Task: estimate the GGA-PBEsol result for cubic cadmium sulfide (space group F-43m, no. 216) (at a pressure of 1 GPa).
Answer: harmonic average of the effective mass of holes over crystal directions 0.267 m_e
In the lab, CdS (P63mc) at ambient pressure shows a hole mass of 0.8 m_e (300 K).

Q: What does mBJ give for CO2 (space group P6222) (at 9 GPa) (remark: doubtful)?
A: The harmonic average of the effective mass of holes over crystal directions is 1.937 m_e.

Task: estimate the r²SCAN+rVV10 result for rhombohedral SnGe$_4$STe$_4$ (space group R3m, no. 160) (remark: doubtful).
Answer: harmonic average of the effective mass of holes over crystal directions 0.101 m_e

Task: estimate the GGA-PBE result for B3Al3As3Bi2Sb (space group Cm).
Answer: harmonic average of the effective mass of holes over crystal directions 0.105 m_e

Task: estimate the GGA-PBEsol result for monoclinic SiGe$_5$N$_8$ (space group Pm, no. 6) (remark: doubtful).
Answer: harmonic average of the effective mass of holes over crystal directions 5.821 m_e

Q: What does rev-vdW-DF2 give for InS (space group C2/m) (+0.5% biaxial strain in the (001) plane)?
A: The harmonic average of the effective mass of holes over crystal directions is 0.303 m_e.

Task: estimate the r2SCAN meta-GGA result for orthorhombic Hf$_3$SiO$_8$ (space group Immm, no. 71) (ε$_{biax}$ = -2.25% in the (100) plane).
Answer: harmonic average of the effective mass of holes over crystal directions 1.658 m_e, elastic strain energy 16.26 meV/atom and direction-averaged in-plane stress σ$_{ip}$ (positive for tension) -10.35 GPa

Q: What does r2SCAN meta-GGA give for trigonal Sn$_3$N$_4$ (tin nitride) (space group P31c, no. 159) (remark: doubtful)?
A: The harmonic average of the effective mass of holes over crystal directions is 1.494 m_e.

Q: What does DFT-LDA give for orthorhombic Pb$_3$SeO$_6$ (space group Cmcm, no. 63) (remark: doubtful)?
A: The harmonic average of the effective mass of holes over crystal directions is 3.457 m_e.

Q: What does GGA-PBEsol give for orthorhombic SbTaO$_4$ (space group Pmn2$_1$, no. 31) (remark: doubtful)?
A: The harmonic average of the effective mass of holes over crystal directions is 1.950 m_e.

Task: estimate the GGA-PBE result for GeSiO4 (space group Cc) (remark: doubtful).
Answer: harmonic average of the effective mass of holes over crystal directions 3.499 m_e

Q: What does WC give for Ga5AlP4As2 (space group P3m1) (-1.6% uniaxial strain along [11-20])?
A: The harmonic average of the effective mass of holes over crystal directions is 0.163 m_e.

Task: estimate the DFT-LDA result for trigonal ScGe$_2$SbTe$_5$ (space group P3m1, no. 156) (ε$_{biax}$ = +0.5% in the (10-10) plane).
Answer: harmonic average of the effective mass of holes over crystal directions 0.126 m_e

Q: What does GGA-PBEsol give for tetragonal YTaO$_4$ (yttrium tantalate) (space group P-4m2, no. 115)?
A: The harmonic average of the effective mass of holes over crystal directions is 1.335 m_e.

Q: What does GGA-PBE give for monoclinic Ag$_2$CO$_3$ (silver carbonate) (space group C2/m, no. 12)?
A: The harmonic average of the effective mass of holes over crystal directions is 1.383 m_e.

Q: What does PBE+D3(BJ) give for orthorhombic ZnMgBr$_2$I$_2$ (space group Pmm2, no. 25) (remark: doubtful)?
A: The harmonic average of the effective mass of holes over crystal directions is 1.111 m_e.

Task: estimate the optB88-vdW result for tetragonal HfSiO$_4$ (hafnium silicate) (space group I4$_1$/amd, no. 141) ([100] axis strained uniaxially by +3.6%).
Answer: harmonic average of the effective mass of holes over crystal directions 2.241 m_e

Q: What does r2SCAN meta-GGA give for In4PAs3 (space group Pc)?
A: The harmonic average of the effective mass of holes over crystal directions is 0.100 m_e.

Task: estimate the MS2 result for orthorhombic Ta$_2$VNbO$_{10}$ (space group Amm2, no. 38) (at a pressure of 20 GPa) (remark: doubtful).
Answer: harmonic average of the effective mass of holes over crystal directions 1.133 m_e

Q: What does r²SCAN+rVV10 give for TiSn2S3Se3 (space group P3m1) (+1.6% biaxial strain in the (0001) plane)?
A: The harmonic average of the effective mass of holes over crystal directions is 0.720 m_e.

Q: What does GGA-PBE give for rhombohedral NaH$_6$TeO$_6$F (space group R3, no. 146) ([0001] axis strained uniaxially by -2.4%) (remark: doubtful)?
A: The harmonic average of the effective mass of holes over crystal directions is 5.896 m_e.

Task: estimate the optB88-vdW result for tetragonal lead titanate.
Answer: harmonic average of the effective mass of holes over crystal directions 0.475 m_e

Q: What does DFT-LDA give for HfO2 (space group Pca21)?
A: The harmonic average of the effective mass of holes over crystal directions is 1.954 m_e.

Q: What does r2SCAN meta-GGA give for orthorhombic PbCaO$_2$ (space group Pmma, no. 51)?
A: The harmonic average of the effective mass of holes over crystal directions is 0.393 m_e.

Q: What does mBJ give for tetragonal YInAlN$_3$ (space group I4mm, no. 107) (cell parameters taken from YInGaN$_3$)?
A: The harmonic average of the effective mass of holes over crystal directions is 0.423 m_e.

Q: What does DFT-LDA give for orthorhombic CdZn$_6$O$_7$ (space group Imm2, no. 44) (ε$_{biax}$ = +2.4% in the (010) plane) (remark: doubtful: the gap is so narrow that the bands may be inverted)?
A: The harmonic average of the effective mass of holes over crystal directions is 0.170 m_e.

Task: estimate the SCAN result for cubic Cs$_2$TlBiF$_6$ (space group Fm-3m, no. 225).
Answer: harmonic average of the effective mass of holes over crystal directions 0.342 m_e

Q: What does GGA-PBEsol give for tetragonal Ruddlesden-Popper Sr$_3$Hf$_2$O$_7$ ([110] axis strained uniaxially by -2%)?
A: The harmonic average of the effective mass of holes over crystal directions is 1.354 m_e, the elastic strain energy is 3.759 meV/atom and the uniaxial normal stress (compression negative) is -4.031 GPa.

Task: estimate the r2SCAN meta-GGA result for hexagonal SnSiC$_2$ (space group P6$_3$mc, no. 186).
Answer: harmonic average of the effective mass of holes over crystal directions 0.481 m_e, modulus of rigidity (Hill average) 122.8 GPa, Young's modulus E in the Hill approximation 298.3 GPa, elastic tensor component C$_{11}$ 348.7 GPa and elastic tensor component C$_{12}$ 95.17 GPa

Task: estimate the rev-vdW-DF2 result for cubic In$_2$SiF$_6$ (space group Fm-3m, no. 225) (remark: doubtful).
Answer: harmonic average of the effective mass of holes over crystal directions 1.175 m_e

Task: estimate the PBE+D3 result for trigonal Ga$_4$SeS$_3$ (space group P3m1, no. 156).
Answer: harmonic average of the effective mass of holes over crystal directions 0.346 m_e

Task: estimate the GGA-PBE result for orthorhombic In$_2$Ga$_4$AlAs$_7$ (space group Imm2, no. 44) (remark: doubtful: the gap is so narrow that the bands may be inverted).
Answer: harmonic average of the effective mass of holes over crystal directions 0.057 m_e